Simulation summary

BaZnGa2Sn (Imm2)
functional: r2SCAN meta-GGA
colour CIELAB (L*): 80
colour CIELAB (a*): 1
colour CIELAB (b*): -3
colour CIELAB (C*): 3

AgCuHgSnS4 (I-4)
functional: r2SCAN meta-GGA
states at the Fermi level per eV per atom of its element (Ag 4d): 0.002
states at the Fermi level per eV per atom of its element (Cu 3d): 0.008
states at the Fermi level per eV per atom of its element (Hg 5d): 0.00
states at the Fermi level per eV per atom of its element (Sn 5s): 0.00
states at the Fermi level per eV per atom of its element (Sn 5p): 0.00
states at the Fermi level per eV per atom of its element (S 3p): 0.003

Cs(UO2)2(C2O4)2(OH)·H2O (P21/m)
functional: r2SCAN+U
distance to the next valence band: 0.00 eV

alpha-Zr2N2S
functional: r2SCAN meta-GGA
bulk over shear modulus: 1.98
longitudinal sound speed: 7.15 km/s
transverse sound speed: 3.92 km/s
mean sound speed: 4.37 km/s
Debye temperature: 533 K
minimum lattice thermal conductivity: 1.4 W/(m K)

Sc3Fe7Al2 (R-3m)
functional: r2SCAN meta-GGA
net magnetic moment: 1.04 μB per atom

Ta2Nb10RhAu3 (Pmmm)
functional: r2SCAN meta-GGA
plasma frequency: 2.63 eV
rms Fermi velocity: 1.82 ×10⁵ m/s
resistivity times mean free path: 15.1 ×10⁻¹⁶ Ω m²
lowest plasma frequency: 2.51 eV
highest plasma frequency: 2.69 eV
resistivity times mean free path along best axis: 14.4 ×10⁻¹⁶ Ω m²

Sc2IrGe3 (Cm)
functional: r2SCAN meta-GGA
interband ε2 (0.5 eV): 61
interband ε2 (0.75 eV): 47
interband ε2 (1 eV): 41
interband ε2 (1.25 eV): 37
interband ε2 (1.5 eV): 26
interband ε2 (2 eV): 24

C13H13N3O3 (P-1)
functional: r2SCAN+rVV10
hole mass (at 18° from [11−1]): 0.66 m_e
hole mass (at 2° from [1−11]): 2.4 m_e

Sc2IrGa3 (Fmmm)
functional: r2SCAN meta-GGA
colour CIELAB (L*): 79
colour CIELAB (a*): -1
colour CIELAB (b*): 2
colour CIELAB (C*): 2

Ni3RhPt4 (I4/mmm)
functional: r2SCAN meta-GGA
colour CIELAB (L*): 88
colour CIELAB (a*): 1
colour CIELAB (b*): 3
colour CIELAB (C*): 3

LiHgVO4 (P-421m)
functional: r2SCAN+rVV10
distance to the next valence band: 0.00 eV

Y8PtIn2 (C2/m)
functional: r2SCAN meta-GGA
colour CIELAB (L*): 77
colour CIELAB (a*): 1
colour CIELAB (b*): 6
colour CIELAB (C*): 7

TiNiRhPd (Pmmm)
functional: r2SCAN meta-GGA
unscreened plasma energy of free electrons: 4.00 eV
least unscreened plasma energy over polarisations: 3.60 eV
lowest plasmon: 9.41 eV
sunlight absorbed by an opaque piece: 37 %
daylight through a 10 nm film: 7 %
width of hyperbolic range: 0.00 eV

La2Rh7 (R-3m)
functional: r2SCAN meta-GGA
states at the Fermi level per eV per atom of its element (La 5d): 0.31
states at the Fermi level per eV per atom of its element (La 4f): 0.052
states at the Fermi level per eV per atom of its element (Rh 4d): 0.95

V3Cr3Ga2 (R32)
functional: HSE06 hybrid DFT
computed band gap: 0.00 eV

Tl2BaO4 (Fd-3m)
functional: r2SCAN meta-GGA
distance to the next valence band: 0.00 eV

CuV2(P2O7)2 (P21/c)
functional: r2SCAN+U shifted to the HSE06 gap
refractive index at long wavelengths: 1.72
electronic permittivity: 2.94
refractive index at 589 nm: 1.81
birefringence at long wavelengths: 0.045
birefringence at 589 nm: 0.145
onset of direct absorption at 1 per μm: 2.58 eV

V4MoFe3 (Pmmm)
functional: r2SCAN meta-GGA
resistivity times mean free path along worst axis: 10.2 ×10⁻¹⁶ Ω m²
spin polarisation of current: -6 %

Ni2PdPt3 (P4/mmm)
functional: r2SCAN meta-GGA
states at Fermi level with spin-orbit coupling: 0.86 per eV per atom

Mg3Hg (R32)
functional: r2SCAN meta-GGA
mean Bader charge (Mg): 1.30 e
mean Bader charge (Hg): -3.89 e

Ca2IrPt3Sn4 (P-4m2)
functional: r2SCAN meta-GGA
interband ε2 (3 eV): 7.5
interband ε2 (5 eV): 7.0

La2Pd2GeAs (P-6m2)
functional: r2SCAN meta-GGA
absorption of a small sphere in water (400 to 700 nm): 17 μm²/μm³
absorption of a small sphere in water (700 to 1350 nm): 6.8 μm²/μm³

Rh2CuInB (P4/mmm)
functional: r2SCAN meta-GGA
colour CIELAB (L*): 73
colour CIELAB (a*): -4
colour CIELAB (b*): 0.00
colour CIELAB (C*): 4

TaRhGe (P-6m2)
functional: r2SCAN meta-GGA
nearest neighbours (Rh–Ge): 2.47 Å
nearest neighbours (Ta–Rh): 2.86 Å